Crystal  Space group  Case  Functional  Remark  Result
Cu₂SnS₂Se (110) surface  Cmc2₁, No. 36  17.3 Å film  WC  doubtful: it includes the strain energy of another functional's geometry  surface energy σ 0.46 J m-2
ZnTa₂SO₅  P1, No. 1  middle pair  r2SCAN  doubtful: the reference from which the result counts may be unsound  binding energy Eb of the defect pair (negative for attraction) 0.162 eV
Ti₃Ge  Pm3̄n, No. 223  antimony substituting for germanium (Sb_Ge), 1 in 8  r2SCAN  -  substitution energy 0.12 eV
Mg₂Ir₃Sb (101̄0) surface  P3̄m1, No. 164  11.5 Å film  r2SCAN  -  surface energy σ 1.59 J m-2
ordered Cd₀.₄Zn₀.₆O  Imm2, No. 44  gallium substituting for cadmium (Ga_Cd), 1 in 6  r2SCAN  -  substitution energy -1.58 eV
Zr₅Ga₃ (101) surface  I4/mcm, No. 140  4.8 Å film  r2SCAN  -  avg. NN distance rNN 2.763 angstrom; z_max − z_min of the slab's atomic positions 3.462 angstrom; minimum interatomic distance 2.708 angstrom
ordered Hg₀.₅Zn₀.₅S  Pmn2₁, No. 31  -  PBEsol  doubtful  directionally averaged hole effective mass (harmonic mean) 0.196 m_0
BeHg₃Te₄  P4̄3m, No. 215  -  HSE06  -  theoretical largest energy gap near the Fermi level 0.843 eV; theoretical gap between the highest occupied and lowest unoccupied levels 0.843 eV
Ba₂MgAsSb  -  (100)-cut slab, about 10 Å thick (on the ordered crystal's own axes), with Sr for the outermost Ba  HSE06  -  theoretical band gap Eg 1.28 eV
TiMoGe₄  C2/m, No. 12  neutral missing germanium atom (v_Ge) (next to 5 Ge, 3 Mo and 2 Ti), 36-atom cell, from the pure elements  LDA  doubtful: it includes the strain energy of another functional's geometry  ΔEf 2.43 eV
LaBiO₄  -  (001)-cut slab, about 10 Å thick (on the ordered crystal's own axes)  HISS  -  EA 4.83 eV
Lu₅Ga₃O  Fmmm, No. 69  neutral missing gallium atom (v_Ga) (14-fold site), 36-atom cell  HISS  -  electronic density of states near the Fermi level (within about 0.4 eV) 0.455 states/eV per atom
TaNb₂W₃ (110) surface  P4/mmm, No. 123  4.5 Å film  HISS+SOC  doubtful: it includes the strain energy of another functional's geometry  surface energy σ 3.30 J m-2
FeBi₂F₈ (010) surface  C2/m, No. 12  11.0 Å film  HLE16  -  largest atomic spin magnetic moment 3.738 μB
Cu₃Sn (0001) surface  P6₃/mmc, No. 194  6.4 Å film  r2SCAN  -  avg. NN distance rNN 2.620 angstrom; z_max − z_min of the slab's atomic positions 4.797 angstrom; minimum interatomic distance 2.574 angstrom
RbTl2F7  Cmmm  -  r2SCAN  -  average electron effective mass 0.43 m_0
BaMgF4  Cmcm  (010) surface, 21.6 Å film  HSE06  -  surface energy σ 0.28 J m-2
Sr₂Ag₂Ge (010) surface  C2/c, No. 15  8.9 Å film  HSEsol  -  theoretical band gap Eg 0.00 eV
Ta₅TiC₅Si  Cm, No. 8  -  HSE06  -  E_form -0.63 eV per atom
Fe2CoNi  Pmmm  (110) surface, 6.1 Å film  PBEsol  -  surface energy σ 2.51 J m-2
Rb₂RuCl₅Br (100) surface  I4mm, No. 107  7.0 Å film  PBEsol  -  surface energy σ 0.11 J m-2
Sn3PtS3Se5  P3m1  Zr substituting for Pt, 1 in 4  MS-B86bl  doubtful: it includes the strain energy of another functional's geometry  substitution energy -2.76 eV
BiIn₃Se₆ (010) surface  P2₁/m, No. 11  4.1 Å film  HSE06  -  theoretical band gap Eg 2.30 eV
Zr₃S₃Se₂Te  Cm, No. 8  2D slab, 1 layer  LDA  doubtful: it includes the strain energy of another functional's geometry  E_form -1.44 eV per atom